First-principles data

formula & space group & system & theory & remark & result \\
\hline
a-SiO₂ slab with 4.1 surface OH per nm² & - & reaction [C7H17NO2Si]H* + HfCl4 → [C7H17NO2Si]HfCl3* + HCl at a full inhibitor layer of (3-aminopropyl)triethoxysilane (bound by APTES + H* → SiC7H18NO2* + C2H6O; 1.4 per nm²), 1.45 nm² cell & HSE06-D3(BJ)//r2SCAN+rVV10 & not checked against measurements; from a constrained structure, not a true saddle; one patch of a glass that a learned potential made; the products lie above the transition state; the slab has a lower form & transition-state energy (relative to the separated reactants) 0.26 eV \\
aqueous In-O scission with the HF/H₃O⁺ pair as the etchant (InF₂(H₂O)-OIn(OH)₂(H₂O) cluster for In₂O₃) & - & 3 further explicit waters, etchant at 1 mol/L, its parts already together, a path on which the metal first binds the new group & B3LYP-D4/C-PCM & this method missed its lab check; rough, as its top isn't a saddle; the metal has fewer neighbors than in many solids, so may react far more easily than its film; the metal may hold too few waters; ωB97M-V's barriers on metals are below measured ones; forms with a further bridge, which can be much lower, were left out & Gibbs energy rise at 25 °C (between the two points that set ωB97M-V's barrier) 44.7 kJ/mol \\
tellurium-doped silicon (Fd-3m) with a substitutional dopant concentration of 9.2×10²⁰ cm⁻³ (1.85 at.%) & - & periodic array of neutral dopants, at the undoped r2SCAN lattice, no spin-orbit coupling & LAK on r2SCAN geometries & not checked against measurements & Fermi level above the conduction band edge (undoped host with as many electrons in rigid bands) 0.375 eV; density of states at the Fermi level (undoped host with as many electrons in rigid bands) 8.6e+21 per eV per cm³ \\
a-HfO₂ slab with 6.7 surface OH per nm² & - & reaction O-H* + Ru(EtCp)2 → O-Ru(EtCp)* + EtCpH (Ru(EtCp)2 = bis(ethylcyclopentadienyl)ruthenium) at a full inhibitor layer of (dimethylamino)trimethylsilane (bound by SiMe3(NMe2) + H* → SiC3H9* + C2H7N; 2.5 per nm²), 1.19 nm² cell, gas at 10 Pa & transition-state theory on optB88-vdW//r2SCAN+rVV10 & not checked against measurements; an unconfirmed saddle; one patch of a glass that a learned potential made; with estimated vibrations & Arrhenius activation energy of the reaction from the adsorbed state (250 °C) 3.05 eV; log10 of the rate constant of the reaction from the adsorbed state in s⁻¹ (250 °C) -16.9; log10 of the reaction probability per collision (250 °C) -25.0 \\
SiH2(NHtBu)2 adsorbed on hydroxylated anatase TiO2(001), with 4.7 terminal OH per nm² & - & coverage 0.39 per nm², intact & r2SCAN+rVV10 & the real surface's reconstruction is left out; at best metastable, as a reacted form is lower in r2SCAN+rVV10 & net Bader charge on the adsorbate 0.21 e; vacuum level shift on adsorption -0.61 eV \\
Rh(111) slab with a single Zr-for-Rh substitution at 4.3 Å depth & - & - & rev-vdW-DF2 & - & height of Zr above the clean surface's top atoms -4.31 Å; displacement of Zr from the lattice site 0.03 Å; distance from Zr to the nearest Rh 2.70 Å; Bader charge of Zr 1.58 e; largest displacement of a host atom 0.10 Å \\
ZrO2/SiO2 on Si(001) & - & O atom (bonded to 4 Zr at 2.10 to 2.25 Å; 5.0 Å into the amorphous ZrO2 from the SiO2/ZrO2 interface nearest the channel's upper face) in a stack & r2SCAN ΔSCF on HSE06 geometries & atoms' shifts narrowly missed their lab check; one small model of the interface; a final state kept from drawing electrons into an empty level; includes this model's interface dipole & core-level O 1s binding-energy shift (relative to the mean line inside the amorphous SiO2 on the channel's upper face) -1.35 eV \\
clean Si(001)-(2×1) surface & - & reaction Sn (second layer) + Si (top layer) → Sn (top layer) + Si (second layer) (direct exchange between the top two layers; the two bonded atoms swap places directly, with no adatom or vacancy to help), 2.36 nm² cell & r2SCAN+rVV10 & a bare dimer is flat rather than buckled in some state & zero-point correction to the activation barrier -0.04 eV; zero-point correction to the reaction energy 0.00 eV \\
gas-phase dissociation SiMe3(SMe) → SiMe2(SMe) + CH3 & - & - & PBE0-D3(BJ)//ωB97X-D3(BJ) & not checked against measurements & bond dissociation energy at 0 K 3.70 eV \\
a shorted capacitor of wurtzite Al0.75Sc0.25N (0001) between B-ended ZrB2(0001) electrodes & - & 8 cation planes thick, ordered alloy with zigzag chains of the rarer cation, AlB2-type ZrB2 strained to fit the film, abrupt single-domain model & LDA on r2SCAN+rVV10 geometries & not checked against measurements & out-of-plane electric field in the film (negative if it opposes the polarization) 6.1 MV/cm \\
ScAl & Pm3̄m, cubic & one Cl atom captured by the Sc monovacancy, Cl next to 1 Al and 4 Sc, one Al atom moved from its own site to a site of Sc & r2SCAN meta-GGA & - & shortest Cl-Al distance 2.43 Å; shortest Cl-Sc distance 2.48 Å; distance of Cl from the nearest ideal Al site (a vacated one) 1.21 Å \\
β-Si3N4(0001) with 6.0 OH and 6.0 NH per nm², carrying the product of O-H* + Ru(EtCp)2 → O-Ru(EtCp)* + EtCpH & - & H2 adsorbed, 1.50 nm² cell & transition-state theory on optB88-vdW//r2SCAN+rVV10 & not checked against measurements; includes a rearrangement of the surface; the slab has a lower form & Arrhenius activation energy of molecular desorption (250 °C) 0.32 eV; log10 of the rate constant of molecular desorption in s⁻¹ (150 °C) 11.3; log10 of the rate constant of molecular desorption in s⁻¹ (250 °C) 12.0; log10 of the rate constant of molecular desorption in s⁻¹ (350 °C) 12.5; log10 of the rate constant of molecular desorption in s⁻¹ (450 °C) 12.9 \\
tungsten carbide & P6̄m2, hexagonal & unsupported Ø 0.85 nm nanowire with [21̄1̄0] axial orientation, made, 16 atoms per repeat, as W8C8, 300 K, current along the wire & PBEsol on rescaled r2SCAN geometries & not checked against measurements; functionals differ widely on its moments; its moments gain little, and may vanish with more k-points & ballistic conductance (Fermi level shifted by -0.2 eV) 4.73 G₀; ballistic conductance (Fermi level shifted by -0.1 eV) 6.28 G₀; ballistic conductance (Fermi level shifted by +0.1 eV) 5.70 G₀; ballistic conductance (Fermi level shifted by +0.2 eV) 6.78 G₀ \\
Ni(acac)2 on clean Cu(111) & - & coverage 0.67 per nm², intact & r2SCAN+rVV10 & this method missed its lab check & adsorption energy (negative if bound) -1.89 eV \\
In/Nb-codoped HfO₂ in the antipolar Pbca phase, 6.25 cation% In and 6.25 cation% Nb & - & stress-free, one quasi-random Hf28In2Nb2O64 cell & r2SCAN+rVV10 & - & volume per cation site 32.84 Å³ \\
amorphous hydrogenated silicon carbonitride (a-SiCN:H) containing 39 at.% hydrogen (Si₃₆N₂₂C₂₈H₅₄ model) & - & one CO2 molecule & transition-state theory on r2SCAN+rVV10 & not checked against measurements; the glass is a bond-switching model; for the intact gas, which may also react with the glass; uncertain by an order of magnitude or more; a real film may be far more permeable; in some cells the top is approximate, as no saddle converged & log10 of the permeability in mol/(m s Pa) (dilute gas, 200 °C, median over 5 cells) -17.7; log10 of the permeability in mol/(m s Pa) (dilute gas, 400 °C, median over 5 cells) -16.9 \\
GaEt3 adsorbed on hydroxylated bixbyite In2O3(111), with 3.4 bridging OH per nm² & - & coverage 0.56 per nm², reacted: split into GaC4H10 (on O) and C2H5 (on O), 1 Ga-C bond opened & rev-vdW-DF2//r2SCAN+rVV10 & not checked against measurements; electrons probably enter the slab's conduction band, so it's sensitive to the cell and method; other products may be lower & reactive adsorption energy from the gas (negative if exothermic) -1.87 eV \\
the gas-phase dissociative ionization e⁻ + Mo(NtBu)2Me2 → Mo(NtBu)2Me + CH3⁺ + 2 e⁻ & - & - & B2GP-PLYP-D3(BJ)//ωB97X-D3(BJ) & not checked against measurements & thermochemical threshold energy at 0 K 12.84 eV \\
the gas-phase dissociative ionization e⁻ + CoS2 → CoS + S⁺ + 2 e⁻ & - & - & B2GP-PLYP-D3(BJ)//ωB97X-D3(BJ) & not checked against measurements; a ground state's spin is unsure & thermochemical threshold energy at 0 K 12.81 eV \\
AlN:B (layered hexagonal, planarity enforced, 8.33% of all cation sites, alternate (0001) planes doped) & - & stress-free, Al44B4N48 cell & DFT (PBEsol) & not checked against measurements & energy relative to the wurtzite phase 235.0 meV per formula unit \\
silicon & - & carbon interstitial paired with a gallium substitutional (Cᵢ–Ga_Si), charge -1, atom: Si with 1 C at 1.81 Å, 3 Si at 2.33 to 2.47 Å and 1 Ga at 2.60 Å, 1.8 Å from the defect & PBEsol ΔSCF on r2SCAN geometries & such values missed their lab check; one k-point can split like atoms by about 0.3 eV; the frozen core may make Si's shifts 10 to 20% too large & core-level Si 2p binding-energy shift (relative to the perfect crystal) -0.18 eV \\
wurtzite GaN & P63mc & Sn on Ga's site, charge +1 & r2SCAN meta-GGA & such values missed their lab check & initial-state N 1s binding-energy shift from the perfect crystal (mean over 3 atoms 2.0 Å from the defect's centre) 0.82 eV; initial-state N 1s binding-energy shift from the perfect crystal (one atom 2.1 Å from the defect's centre) 0.83 eV; initial-state N 1s binding-energy shift from the perfect crystal (one atom 3.2 Å from the defect's centre) 0.52 eV \\
La₂Ni₂In & P4/mbm, tetragonal & r2SCAN structure & PBEsol + Boltzmann transport with a constant mean free path & the same calculation in r2SCAN missed its lab check; the mean Hall coefficient's sign depends on the scattering that is assumed & ordinary weak-field Hall coefficient at 295 K (negative if electron-like) (field along a) 2.10 ×10⁻¹⁰ m³/C; ordinary weak-field Hall coefficient at 295 K (negative if electron-like) (field along c) 1.30 ×10⁻¹⁰ m³/C; ordinary weak-field Hall coefficient at 295 K (negative if electron-like) (averaged over directions) 1.83 ×10⁻¹⁰ m³/C \\
Sb adatom on a free-standing 1H-NbS₂ monolayer with a V_S2 column vacancy (top and bottom S of the same column missing) & - & where it lands & rev-vdW-DF2 & - & Bader charge of Sb 0.17 e; Hirshfeld moment of Sb 0.00 μB; net spin moment 0 μB; shortest Sb-Nb distance 2.93 Å \\
SiH₂Cl₂(a) → SiHCl₂(a) + H(a) on the (110) face of CsCl-prototype RuSi terminated by both Ru and Si & - & - & rev-vdW-DF2 & not checked against measurements & reaction energy (each species adsorbed separately) -0.05 eV \\
amorphous phase of InGaZnO₄ (270 K/ps quench) & - & Zn atom (bonded to 5 O; to 4 O without the defect; 2.57 Å from the defect) at interstitial H (charge -1; as a hydroxyl; nearest metals Ga at 2.5 Å, Ga at 2.6 Å, Zn at 2.6 Å, In at 2.7 Å and Ga at 2.8 Å) & HSE06 on r2SCAN geometries & such values missed their lab check; a learned potential made the glass; it may ionize in a larger cell; metals trap two of the electrons, and in HSE06 such forms are almost never as stable as charge +1; includes a lasting rearrangement of the glass & quadrupole coupling C_Q of ⁶⁷Zn -30.1 MHz \\
bare Co(0001) & - & tricarbonyl(trimethylenemethane)ruthenium adsorbed on a full inhibitor layer of butanethiol (bound by BuSH → C4H9S* + ½ H2; 6.1 per nm²), less one molecule per cell,, 1.47 nm² cell & rev-vdW-DF2//r2SCAN+rVV10 & not checked against measurements & molecular adsorption energy (negative if bound) -0.26 eV \\
Ti(OiPr)4 adsorbed on bare W(110) & - & coverage 0.67 per nm², intact & rev-vdW-DF2 & - & shortest bond from adsorbate Ti to surface W 2.67 Å \\
bare Ru(0001) & - & etch step XeF2(g) → F (on 3 Ru) + XeF (on 2 Ru) (XeF2 breaking its Xe-F bond), 1.01 nm² cell & r2SCAN+rVV10 & not checked against measurements; no saddle was found & activation barrier (from the start of the path) 0.00 eV \\
the gas-phase dissociation AlMe(SMe) → AlMe + SMe & - & - & ωB97M-V//ωB97X-D3(BJ) & not checked against measurements & bond dissociation energy at 0 K 2.17 eV \\
rhombohedral BaTiO3 & R3m & B on Ti's site, in the growth that favours it most, with chemical potentials relative to the elements of -5.17 eV for B and -8.25 eV for Ti & r2SCAN with HSE06 band edges & not checked against measurements & formation energy with Fermi level at valence band top (charge +3) -0.12 eV; formation energy with Fermi level at valence band top (charge +2) 0.71 eV; formation energy with Fermi level at valence band top (charge -1) 3.53 eV; formation energy with Fermi level in mid gap 1.55 eV \\
zinc blende AlN with Mg on 12.5% of the cation sites and Mo on 4.17% of the cation sites & - & stress-free, one quasi-random Al40Mg6Mo2N48 cell & r2SCAN+rVV10 & - & effective coordination number of Al 3.9; mean bond length of Al 1.891 Å; effective coordination number of Mg 3.8; mean bond length of Mg 2.031 Å; effective coordination number of Mo 3.9; mean bond length of Mo 1.864 Å \\